Simulation summary

We ran MACE-MPA-0 (machine-learned potential) on K2AcAlSe4 in P2/m (remark: without LO-TO splitting) and found that its ω_max(Γ) is 212 1/cm.

We ran DFT-PBEsol on AgCs4I3 in Cmmm (external pressure of 8 GPa) (remark: without LO-TO splitting) and found that its ω_max(Γ) is 145 1/cm.

When AlPSiS in P3m1 is calculated with rev-vdW-DF2 (remark: without LO-TO splitting), the ω_max(Γ) is 518 1/cm.

When CdCu2GeTe4 in I-42m (external pressure of 1.5 GPa) is calculated with DFT-r2SCAN (remark: without LO-TO splitting), the ω_max(Γ) is 231 1/cm.

When HgMgSe2 in Pmc21 (+3.6% biaxial strain in the (001) plane) is calculated with DFT-PBEsol (remark: without LO-TO splitting), the ω_max(Γ) is 256 1/cm.

When Al2Pt5Sc in I4/mmm is calculated with DFT-HSE06 (remark: without LO-TO splitting), the ω_max(Γ) is 363 1/cm.

We ran r2SCAN+D3(BJ)-ATM on KIrSe2 in P-3m1 (remark: without LO-TO splitting) and found that its ω_max(Γ) is 220 1/cm.

When Zn2CdMgS4 in R3m is calculated with DFT-r2SCAN (remark: without LO-TO splitting), the ω_max(Γ) is 383 1/cm.

When AlRu2Nb in Fm-3m (uniaxially strained by +1.5% along [111]) is calculated with SevenNet-0 (machine-learned potential) (remark: without LO-TO splitting), the ω_max(Γ) is 270 1/cm.

When Pd3CdMgSi in R3m is calculated with DFT-PBEsol (remark: without LO-TO splitting), the ω_max(Γ) is 368 1/cm.

When Sn2Pb3S2Se3 in R3m ((11-20)-plane biaxial strain: -1%) is calculated with DFT-r2SCAN (remark: without LO-TO splitting), the ω_max(Γ) is 224 1/cm.

We ran SOGGA on CdAgZr2 in P4/mmm (remark: without LO-TO splitting) and found that its ω_max(Γ) is 179 1/cm.

We ran PET-MAD-S 1.6 (machine-learned potential) on ScSbS2 in P1 (remark: doubtful; without LO-TO splitting) and found that its ω_max(Γ) is 347 1/cm.

When Ag3KSe2 in P-3m1 is calculated with PET-MAD-S 1.6 (machine-learned potential) (remark: without LO-TO splitting), the ω_max(Γ) is 255 1/cm.

We ran DFT-HSE06 on AgTiHf in P4/nmm (remark: without LO-TO splitting) and found that its ω_max(Γ) is 292 1/cm.

We ran DFT-PBEsol on Cu4AuZr in F-43m ((111)-plane biaxial strain: -1.6%) (remark: without LO-TO splitting) and found that its ω_max(Γ) is 353 1/cm.